With N12, we obtain for K2GeCl6 (space group I4/m) (remark: doubtful: it includes the strain energy of another functional's geometry) a heat of formation of -1.3 eV atom⁻¹.

Calculations on CuLa2Ca (space group P4/mmm) with DFT (LDA) (remark: doubtful: it includes the strain energy of another functional's geometry) yield a heat of formation of 0.0 eV atom⁻¹.

With DFT-PBEsol, we obtain for PtZnSb (space group F-43m) a heat of formation of -0.4 eV atom⁻¹.

With DFT (LDA), we obtain for ZnMgSe2 (space group Pmn2_1) a heat of formation of -0.9 eV atom⁻¹.

With hybrid DFT (HSE06), we obtain for Al3AgLa2CaGe2 (space group Amm2) a heat of formation of -0.6 eV atom⁻¹.

With DFT (r2SCAN), we obtain for NiFeRh4La2B2 (space group I4/mmm) a heat of formation of -0.5 eV atom⁻¹.

With MACE-MPA-0+D3(BJ) (machine-learned potential), we obtain for orthorhombic AlYO3 a heat of formation of -3.6 eV atom⁻¹. As measured, it has a formation enthalpy of -1813.4 kJ/mol (perovskite, 298 K).

Calculations on Li2HgS2 (space group I4/mmm) with SCAN (remark: doubtful: it includes the strain energy of another functional's geometry) yield a heat of formation of -0.9 eV atom⁻¹.

Calculations on AlPtW (space group P4/nmm) with PET-OMat-S (machine-learned potential) yield a heat of formation of -0.3 eV atom⁻¹.

Calculations on Re4ZrHf (space group F-43m) with AM05 yield a heat of formation of -0.3 eV atom⁻¹.

With HSE06+D3(BJ), we obtain for PtHfSSe3 (space group Pm) a heat of formation of -1.0 eV atom⁻¹.

Calculations on PtNiTa10 (space group C2/m) with MACE-MPA-0 (machine-learned potential) yield a heat of formation of -0.1 eV atom⁻¹.

Calculations on Li5PS (space group P4/mmm) with DFT (r2SCAN) yield a heat of formation of -1.1 eV atom⁻¹.

With DFT (r2SCAN), we obtain for Cs4SeTe (space group P4/mmm) a heat of formation of -1.3 eV atom⁻¹.

With WC, we obtain for ZrHf3O2S2 (space group P3m1) (remark: doubtful: it includes the strain energy of another functional's geometry) a heat of formation of -1.9 eV atom⁻¹.

With MACE-MPA-0+D3(BJ) (machine-learned potential), we obtain for As3S3O2 (space group I4/mmm) a heat of formation of -0.5 eV atom⁻¹.

With hybrid DFT (HSE06), we obtain for MgCr2O5 (space group Cmcm) (remark: doubtful: it includes the strain energy of another functional's geometry) a heat of formation of -1.9 eV atom⁻¹.

Calculations on Y2Sc6C (space group Fm-3m) with SevenNet-0 (machine-learned potential) yield a heat of formation of -0.1 eV atom⁻¹.

With SCAN+rVV10, we obtain for CdAg2GeS2Te2 (space group Fmm2) a heat of formation of -0.2 eV atom⁻¹.

Calculations on In2AsSb (space group Pmm2) with LAK (remark: doubtful: it includes the strain energy of another functional's geometry) yield a heat of formation of -0.4 eV atom⁻¹.

With DFT (r2SCAN), we obtain for Cd3Ga3Bi3SeS2 (space group Cm) a heat of formation of -0.4 eV atom⁻¹.

With MACE-MPA-0 (machine-learned potential), we obtain for MgLi2SnS4 (space group I-42m) a heat of formation of -1.1 eV atom⁻¹.

With r2SCAN+rVV10, we obtain for TiZrHf2Se8 (space group C2/m) a heat of formation of -1.5 eV atom⁻¹.

Calculations on Rh2SrSb2 (space group P3_221) with optB88-vdW yield a heat of formation of -0.5 eV atom⁻¹.